DFT results

Q: What does PBEsol ΔSCF on r2SCAN+rVV10 geometries give for a Cl atom (bonded to Si, and to Ru of the surface; one of 2 alike) of intact adsorbed SiCl4 on bare RuAl(110) surface (coverage 1.00 per nm²) (remark: not checked against measurements; at best metastable, as a reacted form is lower)?
A: The Cl 2p3/2 core-electron binding energy shift (ΔCEBE) relative to Cl bound to Si in an isolated SiCl$_4$ molecule once the adsorbate-free substrate's work function is added is -1.30 eV.

Task: estimate the transition-state theory on optB88-vdW//r2SCAN+rVV10 result for tricarbonyl(trimethylenemethane)ruthenium adsorbed on a full inhibitor layer of ethanethiol (bound by EtSH → C2H5S* + ½ H2; 5.0 per nm²) on bare TiN(100) surface (1.78 nm² cell, gas at 10 Pa) (remark: not checked against measurements; its electronic state is in doubt; with estimated vibrations).
Answer: log10 θ$_{eq}$ of the intact molecule at 250 °C, neglecting reactions -9.3

Task: estimate the r2SCAN+rVV10 result for (Y, P) co-doped TiO$_2$ in the α-PbO$_2$ structure (1 Y and 1 P on Ti sites per 8 f.u.) (lowest arrangement found, stress-free, space group C2) (remark: not checked against measurements; the α-PbO2-type cell is partly reconstructed; the α-PbO2-type cell's phonons weren't tested).
Answer: average distance from Ti to its bonded neighbors 1.924 Å, ECN of Ti 5, average distance from Y to its bonded neighbors 2.295 Å, ECN of Y 7, average distance from P to its bonded neighbors 1.551 Å and ECN of P 4

Q: What does DD-PBE0 give for interstitial N$_2$ in an amorphous In–Ga–Zn oxide with atomic ratio In:Ga:Zn = 4:2:3 (at a site beside a void where it rests at charge 0 as an N2 molecule, with N bonded to Zn at 2.42 Å, and N bonded to Zn at 2.27 Å, Fermi level at the conduction band minimum, against N2 gas) (remark: a learned potential made the glass; not checked against measurements; without dispersion; one site in one model)?
A: The E^f (q = 0) is 1.66 eV.

Task: estimate the scalar-relativistic r2SCAN result for an isolated neutral Na–S atom pair (lowest electronic state found, relative to the separate atoms) (remark: not checked against measurements).
Answer: interaction potential at an internuclear distance of 0.4 Å 849.9 eV, interaction potential at an internuclear distance of 0.45 Å 651.8 eV, interaction potential at an internuclear distance of 0.5 Å 502.6 eV, interaction potential at an internuclear distance of 0.6 Å 283.5 eV, interaction potential at an internuclear distance of 0.7 Å 163.9 eV and interaction potential at an internuclear distance of 0.8 Å 99.16 eV

Task: estimate the r2SCAN on r2SCAN+rVV10 geometries result for an F atom (in FSi; bonded to Si) of reacted SiF2 (split into FSi (on Ni and Si) and F (on Si)) on bare, unpassivated NiSi(010) (space group No. 62, Pnma setting, b shortest) (coverage 0.89 per nm²) (remark: the thin slab distorts; the surface is metastable, as it has a lower form; other products may be lower).
Answer: ground-state partial charge on F from Bader analysis -0.85 e, final-state Bader charge of F, including the core-hole charge -0.08 e and adsorbate Bader electron gain in the core-hole state (overstates charge transfer) 0.96

Task: estimate the ωB97M-V/C-PCM//B3LYP-D4 result for the H$_3$PO$_4$-aided breaking of the Si-Si bond by H2O under aqueous conditions in silicon modeled as the cluster Si(OH)$_3$-SiH$_3$ (3 further explicit waters, etchant at 1 mol/L, associative path) (remark: this method missed its lab check; the change with temperature is unreliable).
Answer: log10 of the Eyring rate constant per bond (s⁻¹) at 80 °C and 1 M etchant -4.1 and log10 of the Eyring rate constant per bond (s⁻¹) at 160 °C and 1 M etchant -2.8

Q: What does r2SCAN+rVV10 give for wurtzite AlN containing 4.17 at.% scandium relative to total cations (stress-free, one quasi-random Al46Sc2N48 cell, single domain)?
A: The C11 is 393 GPa, the C12 is 142 GPa, the C13 is 113 GPa, the C33 is 358 GPa and the C44 is 118 GPa.

Q: What does r2SCAN+rVV10//rev-vdW-DF2 give for the surface reaction C$_2$H$_5$_ads → CH$_3$CH_ads + H_ads on CoSi$_2$(110), Co/Si termination (remark: the same calculation in rev-vdW-DF2 missed its lab check)?
A: The E$_{TS}$ − E$_{IS}$, with the adsorbed reactant as initial state is 0.40 eV.

Q: What does dielectric-dependent range-separated hybrid r2SCAN give for Cu substituting for In in free-standing monolayer InSe?
A: The stable charge state at midgap Fermi level is 0.00 e, the upper end of the range of stable charges is 1 e and the lowest stable charge state is -2 e.

Q: What does CCSD(T)//ωB97X-D3(BJ) give for the gas-phase dissociative ionization e⁻ + Si(vinyl)Cl → SiCl⁺ + C2H3 + 2 e⁻ (remark: not checked against measurements)?
A: The thermodynamic threshold energy at 0 K is 10.89 eV.

Q: What does LDA on r2SCAN+rVV10 geometries give for a shorted capacitor of wurtzite Al0.75Sc0.25N (0001) between Cu(111) electrodes (8 cation planes thick, ordered alloy with zigzag chains of the rarer cation, fcc Cu strained to fit the film, abrupt single-domain model) (remark: the same calculation in HSE06 missed its lab check)?
A: The electron injection barrier at the electrode from which the polarization points away is 1.77 eV, the electron SBH at the interface on the head side of the polarization vector is 1.80 eV, the depth of the valence-band maximum below the electrode Fermi level (P away from the interface) is 1.74 eV and the hole injection barrier at the electrode to which the polarization points is 1.72 eV.

Q: What does r2SCAN on r2SCAN+rVV10 geometries give for an N atom (bonded to 2 C and Si, and to Ga of the surface) of intact adsorbed SiMe3(NMe2) on bare GaAs(110) (coverage 0.74 per nm²)?
A: The ground-state partial charge on N from Bader analysis is -1.48 e, the final-state Bader charge of N, including the core-hole charge is -1.31 e and the adsorbate Bader electron gain in the core-hole state (overstates charge transfer) is 0.24.

Task: estimate the rev-vdW-DF2 result for inward diffusion of B at the Mo(110) surface (1.8 B atoms/nm², from its most stable site up to 2.15 Å deep to that 2.15 to 4.3 Å deep) (remark: not checked against measurements).
Answer: overall activation energy (no ZPE) 1.71 eV, ZPE correction to the activation energy -0.06 eV and pre-exponential factor at 300 °C 1.6e+13 s⁻¹

Task: estimate the r2SCAN-D4//ωB97X-D3(BJ) result for the homogeneous gas reaction in which NbF$_5$ and BCl$_3$ swap ligands to yield NbClF$_4$ and BCl$_2$F (remark: not checked against measurements).
Answer: enthalpy change from reactants to products at 298 K -32.4 kJ/mol

Task: estimate the PBE0-D3(BJ) result for gaseous Sr(hfac)2 (hfac: hexafluoroacetylacetonato).
Answer: permanent electric dipole moment 0.04 D, HOMO level -7.92 eV, theoretical H-L gap 5.02 eV, zero-point vibrational correction 349.3 kJ/mol, S°(298 K) 742 J/(mol K) and calculated harmonic wavenumber of the strongest IR absorption band 1707 1/cm

Task: estimate the r2SCAN+rVV10 with spin–orbit coupling result for Zr vacancy in freestanding monolayer 1T-ZrSe$_2$ (remark: such values missed their lab check).
Answer: transition level (2+/0) above E$_v$ -0.42 eV, transition level (2+/0) below E$_c$ 1.11 eV, vacuum-aligned ε(+2/0) -6.26 eV, transition level (0/2-) above E$_v$ 0.54 eV, transition level (0/2-) below E$_c$ 0.14 eV and vacuum-aligned ε(0/-2) -5.29 eV

Task: estimate the DFT-HSE06 result for polar orthorhombic (Pca21) Hf0.5Zr0.5O2 with Eu on 6.25% of the cation sites and compensating vacancies on 1.56% of the O sites (stress-free, one quasi-random Hf15Zr15Eu2O63 cell).
Answer: average clamped static dielectric constant 23.1, static k value along the long a-axis at fixed strain 19.9, static relative permittivity ε$_r$ along the b axis at constant strain 24.3 and ε$_{33}$^S (static, polar axis c) 25.0

Q: What does PBE0-D3(BJ) give for the gas-phase reaction MoCpH(CO)3 → MoCp(CO)3 + H?
A: The length of the Mo-H bond to the dissociating ligand before dissociation is 1.700 Å, the total Wiberg-Mayer bond order to the leaving ligand is 0.58, the k$_{rel}$ (relaxed force constant) of the bond undergoing dissociation is 206 N/m, the sum of Bader atomic charges over the leaving ligand in the reactant is -0.17 e and the vertical electronic dissociation energy (unrelaxed fragments) is 295 kJ/mol.

Q: What does harmonic transition-state theory on RPBE//rev-vdW-DF2 give for CCCC* dissociation into CCC* and C* on the Al/Co-terminated CoAl(110) surface (remark: the program warned about an electronic state)?
A: The log10 of the site-normalized backward rate constant in s⁻¹ at unit coverages, 300 °C is -0.6.

Task: estimate the B2GP-PLYP-D3(BJ)//ωB97X-D3(BJ) result for gaseous [NbCl5]2 (name: niobium pentachloride dimer) (remark: not checked against measurements).
Answer: IE_v 10.77 eV, adiabatic ionization energy 9.71 eV, VEA 3.11 eV, electron affinity (adiabatic) 3.58 eV and E(neutral) − E(anion) at the anion's equilibrium geometry 3.80 eV

Q: What does r2SCAN+rVV10 give for polar orthorhombic (Pca21) Hf0.5Zr0.5O2 with Ga on 6.25% of the cation sites and compensating vacancies on 1.56% of the O sites ((111) film at 0% biaxial strain, one quasi-random Hf15Zr15Ga2O63 cell, uniform polarization reversal with the polar and spacer layers swapping roles) (remark: this method missed its lab check; real films switch at far lower fields)?
A: The E$_c$,int from the path's maximum slope, forward direction is 8.5 MV/cm and the intrinsic E$_c$ from the steepest slope of the path (backward) is 6.9 MV/cm.

Task: estimate the ωB97M-V//r2SCAN+rVV10 result for the etch step CHF3(g) → CHF2 (on 1 O and 2 Sr) + F (on 4 Sr and 1 Ti) (CHF3 breaking its C-F bond) on bare tetragonal SrTiO3(001), SrO-ended (1.21 nm² cell) (remark: not checked against measurements).
Answer: reaction energy referenced to the separated reactants -3.13 eV

Q: What does HSE06 on r2SCAN geometries give for a Zn atom (neighbours O at 1.93, 1.94, 1.96 and 2.28 Å; nearest metal Zn at 2.84 Å; 2.06 Å from the defect) at an O vacancy (charge +1; the missing O was bonded to 1 Ga and 3 Zn; nearest metals Zn at 1.9 Å, Zn at 2.0 Å, Zn at 2.1 Å, Ga at 2.1 Å and Ga at 3.2 Å) in amorphous Ga-Zn oxide (Ga:Zn = 1:1) (remark: not checked against measurements; a learned potential made the glass; the isotropic part lacks core polarization; this form is never the stable one in HSE06)?
A: The isotropic HFCC of ⁶⁷Zn is 69.5 MHz, the ⁶⁷Zn hyperfine principal value (smallest in magnitude) is 64.9 MHz, the zinc-67 principal hyperfine parameter A of intermediate magnitude is 66.3 MHz and the principal ⁶⁷Zn HFCC (largest in magnitude) is 77.2 MHz.